Q: What does r²SCAN give for C on Al's site in wurtzite AlN [P63mc] (net spin 1 μB at charge -2 and 0 μB at charge -3, in a metastable form at charge -3) (remark: it has rearranged away from the named sites; one charge is never the lowest (negative U); one vibration describes it poorly; such barriers missed their lab check, and real ones can be far lower)?
A: The classical activation energy for electron capture at charge -2, from the CC diagram is 0.76 eV, the E_b (Marcus), electron capture, q = -2 is 0.26 eV and the E_b (Marcus), hole capture, q = -3 is 1.64 eV.

Q: What does HISS give for C on O's site next to interstitial H in bixbyite In2O3 [Ia-3] (net spin 1 μB at charge +2 and 0 μB at charge +1) (remark: it has rearranged away from the named sites; one charge is never the lowest (negative U); such barriers missed their lab check, and real ones can be far lower)?
A: The classical activation energy for electron capture at charge +2, from the CC diagram is 0.02 eV and the E_b (Marcus), electron capture, q = +2 is 0.01 eV.

Task: estimate the HISS result for Ti on Si's site next to a vacancy of N in beta-Si3N4 [P63/m] (on the N site with 3 Si neighbours at a mean 1.74 Å, net spin 1 μB at charge -2 and 2 μB at charge -3) (remark: the spin is unsure; such barriers missed their lab check, and real ones can be far lower).
Answer: classical activation energy for electron capture at charge -2, from the CC diagram 0.01 eV and E_b (Marcus), electron capture, q = -2 0.01 eV

Q: What does r²SCAN give for the point defect C_{B} in boron nitride [F-43m, No. 216] (spin state with total moment 0 μB for defect charge +1 and 1 μB for defect charge 0) (remark: one charge is never the lowest (negative U); from an extrapolated curve; such barriers missed their lab check, and real ones can be far lower)?
A: The classical activation energy for electron capture at charge +1, from the CC diagram is 0.32 eV, the E_b (Marcus), electron capture, q = +1 is 0.26 eV and the E_b (Marcus), hole capture, q = 0 is 0.98 eV.

Task: estimate the DD-r²SCAN result for interstitial F next to interstitial H in wurtzite GaN [P63mc] (net spin 1 μB at charge +1 and 0 μB at charge 0, in a metastable form at charge 0) (remark: the same atoms are lower as another defect; such barriers missed their lab check, and real ones can be far lower).
Answer: classical activation energy for electron capture at charge +1, from the CC diagram 0.61 eV

Task: estimate the DD-r²SCAN result for the Ta_{Hf}-Ba_{Hf} complex in monoclinic hafnium oxide (spin state with total moment 0 μB for defect charge -1 and 1 μB for defect charge -2) (remark: from an extrapolated curve; such barriers missed their lab check, and real ones can be far lower).
Answer: classical activation energy for electron capture at charge -1, from the CC diagram 0.01 eV

Q: What does HSE give for the point defect F_{O} in theta-alumina (O site type: 3 × Al at mean 1.79 Å, spin polarization 1 μB at q = 0 and 0 μB at q = -1, metastable minimum used for q = -1) (remark: one charge is never the lowest (negative U); such barriers missed their lab check, and real ones can be far lower)?
A: The classical activation energy for electron capture at charge 0, from the CC diagram is 0.15 eV, the E_b (Marcus), electron capture, q = 0 is 0.14 eV and the E_b (Marcus), hole capture, q = -1 is 2.49 eV.

Q: What does DD-r²SCAN give for vanadium incorporated on the Ti sublattice in rutile titanium dioxide (spin state with total moment 1 μB for defect charge 0 and 2 μB for defect charge -1) (remark: depends on the cell's size; the host also self-traps holes; such barriers missed their lab check, and real ones can be far lower)?
A: The classical hole capture barrier at charge -1 from the configuration coordinate diagram is 0.77 eV and the E_b (Marcus), hole capture, q = -1 is 0.30 eV.

Q: What does HSE give for the Vac_{Ga}-S_{O} complex in monoclinic gallium oxide (on the 4-fold O-coordinated Ga site (mean Ga–O 1.84 Å) and the 4-fold Ga-coordinated O site (mean O–Ga 2.01 Å), magnetic moment 1 μB in the +2 charge state and 0 μB in the +1 state, metastable configuration for charges +2 and +1) (remark: it has rearranged away from the named sites; one charge is never the lowest (negative U); the same atoms are lower as another defect; the host also self-traps holes; such barriers missed their lab check, and real ones can be far lower)?
A: The classical hole capture barrier at charge +1 from the configuration coordinate diagram is 0.06 eV and the E_b (Marcus), hole capture, q = +1 is 0.03 eV.

Q: What does HSE give for the point defect Nb_{Mg} in rock-salt magnesium oxide (spin state with total moment 1 μB for defect charge +2 and 2 μB for defect charge +1) (remark: the carrier changes its orbital on the way; from an extrapolated curve; such barriers missed their lab check, and real ones can be far lower)?
A: The classical activation energy for electron capture at charge +2, from the CC diagram is 0.52 eV and the classical hole capture barrier at charge +1 from the configuration coordinate diagram is 1.09 eV.

Task: estimate the r²SCAN result for the point defect Ti_{Hf} in hafnon (hafnium silicate) (spin state with total moment 0 μB for defect charge 0 and 1 μB for defect charge -1) (remark: such barriers missed their lab check, and real ones can be far lower).
Answer: classical activation energy for electron capture at charge 0, from the CC diagram 0.86 eV, E_b (Marcus), electron capture, q = 0 0.86 eV, classical hole capture barrier at charge -1 from the configuration coordinate diagram 2.10 eV and E_b (Marcus), hole capture, q = -1 1.85 eV

Q: What does r²SCAN give for Tc on Zr's site in monoclinic ZrO2 [P21/c] (net spin 2 μB at charge +1 and 3 μB at charge 0) (remark: the host also self-traps holes; from an extrapolated curve; such barriers missed their lab check, and real ones can be far lower)?
A: The classical hole capture barrier at charge 0 from the configuration coordinate diagram is 0.03 eV.

Q: What does r²SCAN give for vanadium incorporated on the Al sublattice in rhombohedral perovskite lanthanum aluminate (spin state with total moment 1 μB for defect charge +1 and 2 μB for defect charge 0) (remark: the carrier changes its orbital on the way; from an extrapolated curve; such barriers missed their lab check, and real ones can be far lower)?
A: The classical activation energy for electron capture at charge +1, from the CC diagram is 0.42 eV.

Task: estimate the r²SCAN result for Zr on Ga's site in zinc-blende GaAs [F-43m] (net spin 0 μB at charge +1 and 1 μB at charge 0) (remark: from an extrapolated curve; such barriers missed their lab check, and real ones can be far lower).
Answer: classical activation energy for electron capture at charge +1, from the CC diagram 0.00 eV

Q: What does HSE give for the Vac_{Zn}-Mg_{Zn} complex in IGZO [P2/m, No. 10] (cation-ordered cell, M = 1 μB at charge -1, M = 0 μB at charge -2) (remark: one charge is never the lowest (negative U); the carrier changes its orbital on the way; from an extrapolated curve; such barriers missed their lab check, and real ones can be far lower)?
A: The classical hole capture barrier at charge -2 from the configuration coordinate diagram is 0.01 eV.

Q: What does HISS give for the point defect Mg_{Sn} in rutile tin dioxide [P4₂/mnm, No. 136] (spin state with total moment 1 μB for defect charge -1 and 0 μB for defect charge -2) (remark: such barriers missed their lab check, and real ones can be far lower)?
A: The classical activation energy for electron capture at charge -1, from the CC diagram is 0.09 eV, the E_b (Marcus), electron capture, q = -1 is 0.10 eV and the E_b (Marcus), hole capture, q = -2 is 0.04 eV.

Task: estimate the r²SCAN result for the point defect Ru_{Zn} in wurtzite zinc oxide [P6₃mc, No. 186] (net magnetization 4 μB (q = +2), 5 μB (q = +1), metastable geometry for q = +2) (remark: one vibration describes it poorly; such barriers missed their lab check, and real ones can be far lower).
Answer: classical hole capture barrier at charge +1 from the configuration coordinate diagram 0.47 eV

Task: estimate the DD-r²SCAN result for Tc on Si's site in diamond cubic Si [Fd-3m] (net spin 1 μB at charge 0 and 0 μB at charge -1) (remark: such barriers missed their lab check, and real ones can be far lower).
Answer: classical activation energy for electron capture at charge 0, from the CC diagram 1.51 eV, E_b (Marcus), electron capture, q = 0 1.60 eV and E_b (Marcus), hole capture, q = -1 0.54 eV

Q: What does DD-r²SCAN give for As on Si's site next to Cl on C's site in 4H-SiC [P63mc] (on the hexagonal site of C and the hexagonal site of Si, net spin 0 μB at charge 0 and 1 μB at charge -1) (remark: a lower electronic state was found; depends on the cell's size; the carrier changes its orbital on the way; from an extrapolated curve; such barriers missed their lab check, and real ones can be far lower)?
A: The classical activation energy for electron capture at charge 0, from the CC diagram is 0.04 eV.

Q: What does HISS give for interstitial H in CaF2 [Fm-3m] (net spin 1 μB at charge 0 and 0 μB at charge -1) (remark: one charge is never the lowest (negative U); such barriers missed their lab check, and real ones can be far lower)?
A: The classical activation energy for electron capture at charge 0, from the CC diagram is 0.39 eV, the E_b (Marcus), electron capture, q = 0 is 0.36 eV, the classical hole capture barrier at charge -1 from the configuration coordinate diagram is 2.32 eV and the E_b (Marcus), hole capture, q = -1 is 2.23 eV.

Q: What does r²SCAN give for Sc on Hf's site next to a vacancy of O in HfZrO4 [Pc] (on the O site with 2 Hf + 2 Zr neighbours at a mean 2.19 Å, net spin 0 μB at charge -1 and 1 μB at charge -2) (remark: the pair isn't bound at some charges; from an extrapolated curve; such barriers missed their lab check, and real ones can be far lower)?
A: The classical activation energy for electron capture at charge -1, from the CC diagram is 0.15 eV and the E_b (Marcus), electron capture, q = -1 is 0.16 eV.

Q: What does DD-r²SCAN give for the point defect Cr_{Ti} in tetragonal strontium titanate [I4/mcm, No. 140] (spin state with total moment 0 μB for defect charge +2 and 1 μB for defect charge +1) (remark: the same atoms are lower as another defect; a lower electronic state was found; depends on the cell's size; may include a distortion of the host itself; such barriers missed their lab check, and real ones can be far lower)?
A: The classical activation energy for electron capture at charge +2, from the CC diagram is 1.14 eV, the E_b (Marcus), electron capture, q = +2 is 1.14 eV, the classical hole capture barrier at charge +1 from the configuration coordinate diagram is 0.02 eV and the E_b (Marcus), hole capture, q = +1 is 0.02 eV.

Task: estimate the HISS result for the Hᵢ-Vac_{Si} complex in alpha-quartz silica (net magnetization 1 μB (q = -2), 0 μB (q = -3), metastable geometry for q = -2) (remark: one charge is never the lowest (negative U); an unsure charge correction; such barriers missed their lab check, and real ones can be far lower).
Answer: classical activation energy for electron capture at charge -2, from the CC diagram 1.14 eV, E_b (Marcus), electron capture, q = -2 1.12 eV and E_b (Marcus), hole capture, q = -3 2.14 eV

Q: What does DD-r²SCAN give for the point defect Au_{Ge} in rutile germanium dioxide [P4₂/mnm, No. 136] (spin state with total moment 1 μB for defect charge 0 and 2 μB for defect charge -1) (remark: such barriers missed their lab check, and real ones can be far lower)?
A: The classical activation energy for electron capture at charge 0, from the CC diagram is 0.08 eV, the E_b (Marcus), electron capture, q = 0 is 0.10 eV and the E_b (Marcus), hole capture, q = -1 is 0.69 eV.